Relaxed structures from a DFT study of interstitial H near the interface of Al2O3 on cation-terminated In0.5Ga0.5As(001)

They can include metastable forms and reference structures, such as a clean host or a free molecule. Learned potentials proposed many of the starting structures, and made any amorphous part.

A periodic cell (Al116As96Ga56H5In56O196, charge +1), relaxed in HSE06:
525
Lattice="11.849 11.7451 0 -11.849 11.7451 0 0.4268 0.5867 31.418" pbc="T T T"
In -5.336 5.646 0.025
In -5.334 17.373 0.021
Ga -2.77 3.126 0.076
O -3.972 10.577 0.136
O 7.87 10.577 0.127
In -11.342 11.834 0.093
In 0.499 11.845 0.062
Ga -2.754 14.878 0.092
Ga 2.678 3.304 0.244
Ga 2.673 15.061 0.235
In -0.434 6.608 0.275
In -0.419 18.35 0.273
In -5.7 11.79 0.469
In 6.141 11.789 0.458
Ga 2.925 9.153 0.826
Ga 8.968 9.26 0.839
Ga -8.912 9.154 0.859
Ga -2.874 9.263 0.852
As 4.402 4.738 1.523
As 4.401 16.491 1.521
As -1.589 4.703 1.652
As -4.189 13.543 1.662
As 7.651 13.54 1.655
As -1.58 16.456 1.66
As -4.307 7.453 1.762
As 1.554 7.462 1.818
As -10.145 13.406 1.837
As 1.7 13.407 1.82
As -4.31 19.193 1.753
As 1.557 19.205 1.83
As -1.286 10.767 1.877
As 10.553 10.762 1.878
As -7.406 10.621 2.021
As 4.433 10.613 2.001
In 0.057 3.215 3.109
In -5.906 15.006 3.076
In 0.063 14.957 3.108
In 5.94 15.008 3.07
Ga 3.115 6.081 3.192
Ga -2.81 12.101 3.228
Ga 9.032 12.102 3.225
Ga 3.118 17.824 3.199
Ga -2.944 6.064 3.255
In -5.831 8.956 3.289
In 6.011 8.956 3.275
In 0.099 9.109 3.307
Ga -2.945 17.814 3.254
In 0.096 20.854 3.309
Ga -8.824 12.087 3.411
Ga 3.022 12.086 3.394
As 1.698 4.625 4.629
As -4.197 10.53 4.631
As 7.645 10.527 4.624
As 1.699 16.367 4.632
As -1.523 1.837 4.709
As -4.314 4.615 4.694
As -7.495 7.592 4.738
As -1.529 7.575 4.677
As 4.353 7.593 4.732
As -7.367 13.548 4.723
As 4.478 13.545 4.713
As -1.519 13.584 4.711
As -4.312 16.363 4.695
As -1.532 19.32 4.68
As -10.153 10.534 4.796
As 1.698 10.537 4.791
In 0.114 6.122 6.109
Ga -2.872 9.071 6.142
Ga 8.973 9.073 6.14
In -5.794 11.989 6.127
In 6.051 11.989 6.121
In 0.114 17.866 6.109
In 0.054 0.308 6.152
Ga -2.91 3.22 6.192
Ga 3.052 3.218 6.165
In -5.855 6.129 6.163
In 5.994 6.132 6.159
Ga -8.805 9.075 6.24
Ga 3.045 9.078 6.234
In 0.058 12.053 6.151
Ga -2.906 14.968 6.192
Ga 3.053 14.959 6.164
As 1.68 1.747 7.626
As -1.504 4.69 7.615
As 4.404 4.681 7.642
As -4.255 7.618 7.617
As 1.663 7.59 7.644
As 7.594 7.618 7.616
As -7.408 10.563 7.638
As -1.52 10.554 7.613
As 4.442 10.562 7.637
As 10.325 10.552 7.613
As -4.244 13.464 7.647
As 1.681 13.491 7.628
As 7.601 13.46 7.645
As -1.504 16.436 7.618
As 4.403 16.421 7.644
As 1.662 19.331 7.648
In 0.074 3.208 9.091
Ga 3.043 6.138 9.102
Ga -2.87 6.157 9.074
In -5.843 9.076 9.105
In 0.061 9.079 9.081
In 6.009 9.078 9.106
Ga -8.8 12.024 9.09
Ga -2.871 12.003 9.107
Ga 3.051 12.023 9.09
Ga 8.973 12.001 9.107
In 6.004 14.947 9.095
In -5.841 14.953 9.092
In 0.077 14.955 9.093
Ga -2.868 17.906 9.077
Ga 3.043 17.877 9.106
In 0.058 20.824 9.081
As -4.237 4.693 10.546
As -10.194 10.554 10.54
As 1.656 10.553 10.542
As -4.235 16.442 10.549
As 1.657 4.697 10.562
As -1.51 7.602 10.571
As 4.423 7.585 10.571
As -4.241 10.534 10.574
As 7.608 10.531 10.58
As -7.44 13.498 10.565
As -1.502 13.476 10.576
As 4.407 13.491 10.572
As 10.346 13.472 10.574
As 1.66 16.434 10.57
As -1.507 19.345 10.576
As 4.419 19.332 10.572
Ga -2.867 3.23 12.005
Ga 3.028 3.234 11.998
Ga -2.894 9.043 12.029
Ga 8.964 9.046 12.035
Ga 3.007 9.05 11.967
In 6.04 12.047 12.021
In -5.805 12.055 12.014
Ga -2.86 14.987 12.01
Ga 3.027 14.968 12.012
Ga 3.001 20.798 11.971
In -5.81 6.144 12.058
In 0.084 6.15 12.065
In 6.044 6.151 12.065
In 0.089 12.01 12.058
In 11.935 12.005 12.06
In 0.095 17.899 12.072
As -7.457 10.528 13.356
As 4.394 10.51 13.37
As 1.651 1.819 13.482
As -1.49 4.651 13.533
As 4.41 4.67 13.488
As 1.664 7.644 13.539
As -1.545 10.51 13.488
As 10.317 10.502 13.498
As 1.651 13.547 13.504
As -4.227 13.563 13.484
As 7.619 13.556 13.486
As -1.479 16.401 13.54
As 4.413 16.412 13.488
As 1.665 19.394 13.549
As -4.208 7.587 13.573
As -4.192 19.325 13.578
Ga -8.778 12.03 14.764
Ga 3.073 12.003 14.783
Ga 3.036 6.121 14.938
In -5.876 9.145 14.872
In 6.01 9.152 14.878
Ga 8.986 12.048 14.891
Ga -2.867 12.055 14.895
Ga 3.052 17.874 14.941
Ga -2.86 6.044 15.045
In -0.036 9.018 15.009
In 5.965 14.945 14.991
In -5.878 14.955 14.989
In -0.035 20.755 15.048
In 0.08 3.225 15.079
In 0.087 14.979 15.093
Ga -2.802 17.828 15.068
As -10.255 10.719 16.218
As 1.573 10.688 16.249
As -4.427 10.791 16.29
As 7.454 10.776 16.314
As 4.513 13.229 16.34
As -7.343 13.253 16.339
As 4.522 7.562 16.37
As 4.499 19.33 16.377
As 1.71 4.747 16.506
As -1.478 13.355 16.494
As 10.37 13.357 16.484
As -4.186 16.284 16.513
As 7.625 16.294 16.53
As 1.762 16.458 16.497
As -1.506 7.495 16.628
As -1.439 19.204 16.683
Ga 2.915 9.05 17.4
Ga 2.906 20.826 17.413
Ga 8.782 9.135 17.497
Ga -3.125 9.153 17.485
Ga -8.804 14.687 17.611
Ga 3.074 14.664 17.639
In -5.442 6.466 17.791
In -5.362 18.21 17.768
In 0.414 0.515 18.006
In 0.404 12.263 18.031
Ga -2.977 14.575 18.013
Ga 8.875 14.584 18
O 1.55 19.77 18.169
In 0.26 6.225 18.271
O 1.714 7.815 18.274
In -5.763 12.16 18.276
In 6.101 12.159 18.28
In 0.522 17.956 18.317
O -4.475 8.182 18.387
O 7.407 8.18 18.393
O 1.619 2.143 18.577
O 1.626 13.876 18.597
H 2.976 6.552 18.832
O -4.014 13.26 18.941
O 7.863 13.256 18.926
O 4.343 15.091 18.95
O -7.546 15.151 18.937
H -2.203 3.743 19.009
H -2.224 15.463 19.046
O 2.847 9.996 19.089
O -9.002 10.055 19.091
O -3.089 10.182 19.111
O 8.781 10.18 19.121
O 3.38 17.774 19.52
O 3.433 6.137 19.588
Al 1.398 8.959 19.587
O -7.47 12.494 19.624
O 4.362 12.455 19.597
Al 1.393 20.761 19.597
O 0.766 4.66 19.724
O -6.095 10.29 19.669
O 5.755 10.262 19.675
Al 4.66 4.846 19.807
Al -4.617 9.314 19.754
O -0.298 9.33 19.791
Al 7.255 9.319 19.758
O 0.739 16.382 19.776
Al 4.592 16.597 19.794
O -5.771 17.631 19.78
O 6.078 17.594 19.78
O -0.302 21.112 19.85
O 11.677 11.796 19.935
O -0.188 11.766 19.953
Al 1.166 2.98 20.059
Al -1.636 10.643 20.113
Al 10.227 10.66 20.13
Al -7.778 10.826 20.148
Al 4.071 10.799 20.14
Al 1.182 14.719 20.082
O -0.068 6.959 20.445
O -0.02 18.724 20.468
Al -7.465 14.036 20.604
Al 4.413 14.008 20.574
Al 8.048 13.238 20.747
O -0.355 2.53 20.825
Al -3.817 13.24 20.753
O -0.35 14.249 20.826
O 6.311 13.968 20.892
O -5.545 14.055 20.922
O 2.316 20.093 20.949
O 2.289 8.344 20.978
Al 3.125 18.573 21.001
O 2.598 2.94 21.093
O -2.264 12.24 21.116
O 9.613 12.255 21.113
O 2.633 14.685 21.096
Al 0.464 5.514 21.22
Al 3.115 6.875 21.178
O -4.628 8.224 21.186
O 7.242 8.228 21.192
Al -0.813 8.35 21.322
Al 0.488 17.279 21.256
Al -0.794 20.106 21.337
Al -5.621 6.722 21.351
Al 6.261 6.735 21.37
O -2.219 9.524 21.373
O -7.155 15.837 21.384
O 4.786 15.781 21.375
O -2.215 21.299 21.405
O -3.223 14.853 21.525
O 8.602 14.856 21.496
Al -0.399 12.591 21.631
Al 11.463 12.606 21.622
O 3.22 10.643 21.795
O -8.612 10.654 21.801
O 7.39 11.948 21.918
O -4.494 11.984 21.931
Al 6.744 15.446 21.905
Al -1.527 3.293 21.955
O 2.127 5.653 21.973
O 4.62 6.928 22.007
Al -1.491 15.042 21.957
Al -4.979 15.443 21.964
O 2.153 17.422 21.997
O 4.585 18.681 21.978
O -0.865 4.922 22.225
O -7.515 12.997 22.194
O 4.355 12.958 22.163
O -0.857 16.672 22.244
O 6.966 17.197 22.346
O -10.567 12.69 22.393
O 1.278 12.674 22.386
Al 3.101 15.841 22.437
O -4.872 17.198 22.365
Al 3.085 4.087 22.45
O -1.911 7.402 22.466
Al -3.317 8.555 22.478
O 0.361 9.069 22.502
Al 2.173 9.295 22.485
O -1.907 19.154 22.464
Al -3.302 20.318 22.492
O 0.388 20.807 22.521
Al 2.204 21.017 22.469
Al 6.032 12.848 22.609
Al -5.842 12.877 22.646
Al -2.844 11.521 22.807
Al 9.03 11.509 22.8
Al -8.945 12.13 22.825
Al 2.916 12.147 22.796
O -0.961 11.443 23.013
O 10.913 11.449 23.006
O -0.802 2.342 23.264
O -0.802 14.067 23.259
O 6.567 14.45 23.35
O -5.275 14.463 23.397
Al -1.54 6.042 23.493
Al -1.546 17.8 23.502
O 1.642 3.76 23.626
O 2.903 8.079 23.605
O -3.267 9.973 23.635
O 1.638 15.498 23.603
O 2.929 19.859 23.622
O 4.18 4.761 23.733
O 8.598 9.981 23.659
O 4.192 16.509 23.692
Al 1.062 2.073 23.796
O -4.201 7.695 23.821
O 7.653 7.712 23.822
Al -0.028 10.224 23.809
Al 1.074 13.811 23.791
Al 3.843 18.315 23.797
Al 0 21.979 23.808
Al 3.851 6.56 23.911
O 8.892 12.916 23.949
Al -4.544 5.997 24.037
O -2.973 12.917 23.965
O 1.807 10.31 24.066
Al -4.575 17.775 24.075
O 1.834 22.084 24.061
O -2.868 5.185 24.239
O 2.833 13.036 24.35
O -2.882 16.951 24.25
O -0.066 6.363 24.442
O -5.649 12.221 24.395
O 6.221 12.218 24.375
O -9.022 13.027 24.374
O -0.065 18.117 24.44
Al -4.472 13.516 24.632
Al 7.385 13.53 24.586
Al 1.21 5.118 24.747
O 5.359 6.864 24.731
Al 1.215 16.865 24.718
O 5.322 18.565 24.72
Al -1.503 13.439 24.919
Al 10.34 13.447 24.925
Al -3.636 8.951 25.079
Al 2.42 8.96 25.082
Al 8.219 8.961 25.09
Al 2.438 20.726 25.086
O 0.271 1.472 25.245
O -0.8 9.56 25.234
O 0.275 13.205 25.235
Al -6.762 16.301 25.247
Al 5.068 16.413 25.239
O -5.023 16.529 25.246
O 6.827 16.541 25.239
O 2.661 17.699 25.235
O -0.787 21.316 25.23
O 2.65 5.971 25.269
O -5.456 9.553 25.382
O 6.401 9.571 25.405
O -2.341 7.571 25.548
O -2.337 19.323 25.549
Al -3.286 4.157 25.72
Al -0.424 7.772 25.708
Al -3.276 15.903 25.716
Al -0.411 19.528 25.704
O -1.575 3.382 25.805
O -1.575 15.121 25.784
Al -6.417 8.168 25.881
Al 5.444 8.193 25.917
Al -5.733 11.226 25.871
Al 6.126 11.253 25.863
Al -8.13 13.175 25.902
Al 3.726 13.225 25.88
O 7.878 14.274 26.042
O -7.175 14.719 25.98
O 4.647 14.793 25.964
O -3.972 14.28 26.076
O 1.27 8.309 26.207
O 3.754 8.76 26.187
O 1.281 20.071 26.205
O 3.763 20.503 26.203
O 1.075 4.312 26.324
O -2.067 12.257 26.288
O 9.782 12.263 26.294
O 1.064 16.066 26.299
O 4.621 11.837 26.539
O -7.241 11.785 26.557
O -3.225 9.713 26.674
O 8.637 9.713 26.684
Al -1.532 10.517 26.698
Al 10.323 10.52 26.693
Al 0.769 1.058 26.846
Al 0.771 12.803 26.842
O 4.566 5.327 26.875
O 4.551 17.126 26.893
Al 2.655 5.106 27.038
Al 2.645 16.865 27.006
Al -0.393 3.672 27.108
O -0.685 6.569 27.055
Al -2.449 6.663 27.054
O -5.257 7.492 27.082
O 6.621 7.467 27.074
O 0.276 11.185 27.056
O -9.424 13.225 27.138
O 2.425 13.242 27.116
Al -0.392 15.424 27.091
O -0.679 18.327 27.052
Al -2.441 18.413 27.054
O 0.278 22.931 27.062
O -4.867 12.068 27.209
O 6.987 12.071 27.222
O -3.126 5.069 27.256
O -3.101 16.806 27.257
Al -3.354 13.04 27.386
Al 8.491 13.059 27.388
Al 2.629 8.097 27.581
Al 2.636 19.849 27.586
Al -6.964 15.392 27.748
Al 4.869 15.435 27.732
O -0.266 2.072 27.884
O -0.266 13.826 27.868
O 1.949 6.458 27.988
Al 7.673 8.85 28.025
Al -4.193 8.856 28.02
O 1.951 18.211 27.97
Al 5.638 6.321 28.101
Al 5.612 18.102 28.126
O 3.14 3.807 28.214
O -0.998 9.466 28.207
O 3.12 15.572 28.196
O -0.991 21.205 28.202
O 4.207 7.553 28.356
O -5.768 9.732 28.432
O 6.095 9.684 28.427
Al -6.403 12.097 28.369
Al 5.446 12.151 28.353
Al 0.294 17.963 28.445
O 4.193 19.324 28.405
Al 0.287 6.212 28.452
O -2.962 7.485 28.456
O -6.911 13.828 28.486
O 4.934 13.869 28.473
O -3.033 14.429 28.537
O 8.725 14.448 28.527
O -5.558 16.354 28.461
O 6.259 16.396 28.481
O -2.953 19.223 28.466
Al 0.398 10.421 28.609
Al 0.407 22.15 28.605
O -0.066 4.5 28.697
O 1.997 9.536 28.661
Al -3.814 15.976 28.722
Al 7.995 16 28.724
O -0.066 16.252 28.683
O 1.999 21.274 28.678
O -2.585 12.075 28.841
Al -8.739 13.69 28.774
Al 3.104 13.718 28.751
O 9.274 12.099 28.854
O 3.746 11.917 29.132
O -8.109 11.898 29.156
Al -1.241 13.155 29.233
Al 10.659 13.105 29.257
Al 5.22 8.547 29.405
Al -6.626 8.582 29.421
Al -1.837 8.487 29.451
O -3.385 9.523 29.496
O 8.482 9.532 29.493
Al -1.825 20.232 29.452
O -5.644 7.134 29.748
O 6.186 7.087 29.741
O -0.383 7.199 29.678
Al 3.063 10.482 29.735
O -0.058 11.775 29.714
O -0.37 18.946 29.677
O -0.033 23.49 29.73
Al -8.797 10.47 29.766
Al -3.751 11.172 29.793
Al 8.097 11.18 29.782
O -5.306 12.034 29.844
O 6.534 12.032 29.832
O 1.738 2.123 29.923
O 1.742 13.883 29.91
Al 0.656 3.528 30.032
Al 0.658 15.285 30.019
O -3.539 4.768 30.445
O -3.528 16.496 30.443
O -0.947 2.67 30.559
O -7.641 9.381 30.584
O 4.197 9.366 30.552
O -0.943 14.432 30.561
H -7.702 14.983 30.693
H 4.147 15.007 30.681
O 1.506 4.634 31.079
O 1.502 16.393 31.071
O -1.402 8.794 31.18
O 2.169 10.776 31.218
O -1.396 20.535 31.182
O -9.682 10.764 31.252
